Formula  Space group  System  Functional  Remark  Result
monoclinic Ga2Se4Te  C2/m, no. 12  -  SCAN  -  hole effective mass m_h* harmonically averaged over directions 0.527 m₀
B2O3-I  -  +1.5% [0001] uniaxial strain  DFT-r2SCAN  doubtful  hole effective mass m_h* harmonically averaged over directions 3.446 m₀
orthorhombic CO2  Pbcn, no. 60  under an applied pressure of 1.5 GPa  PBEsol+D3(BJ)  doubtful  hole effective mass m_h* harmonically averaged over directions 2.861 m₀
orthorhombic LiNaSe  Cmme, no. 67  -  DFT-PBEsol  -  hole effective mass m_h* harmonically averaged over directions 0.685 m₀; Hill-averaged shear modulus G_H 7.87 GPa; isotropic Young's modulus in the Voigt–Reuss–Hill (VRH) scheme 21.01 GPa; Poisson's ratio (Voigt–Reuss–Hill average) 0.335; isotropic aggregate V_P 3.672 km/s
PbB2ZrO6  R-3  -  DFT (LDA)  -  hole effective mass m_h* harmonically averaged over directions 2.173 m₀
NaAgI6  P-1  +1.5% biaxial strain in the (001) plane, other dimensions held  MS-PBEl  doubtful  hole effective mass m_h* harmonically averaged over directions 1.073 m₀
trigonal AlGa7Se5Te3  P3m1, no. 156  biaxial ε_∥ = -0.75%, (0001) plane  r2SCAN+D3(BJ)  -  hole effective mass m_h* harmonically averaged over directions 0.350 m₀; E_strained − E_unstrained 1.109 meV/atom; average in-plane stress (σ_xx + σ_yy)/2 (tensile > 0) -0.840 GPa
monoclinic C2H9N4O4P  Cc, no. 9  under an applied pressure of 3 GPa  r2SCAN+D3(BJ)  doubtful  hole effective mass m_h* harmonically averaged over directions 4.163 m₀
LuScH2ClI3  P3m1  -  rVV10  doubtful: two programs disagree under rVV10  hole effective mass m_h* harmonically averaged over directions 1.727 m₀
orthorhombic CdK2Sn  Cmcm, no. 63  -  MVS  doubtful: the gap is so narrow that the bands may be inverted  hole effective mass m_h* harmonically averaged over directions 0.709 m₀
Ag2ZnSiSe2Te2  C2  on the lattice of Ag2CdSiSe2Te2  DFT-r2SCAN  -  hole effective mass m_h* harmonically averaged over directions 0.235 m₀
monoclinic Ag2GeO3  Cc, no. 9  -  DFT-PBEsol  doubtful  hole effective mass m_h* harmonically averaged over directions 4.404 m₀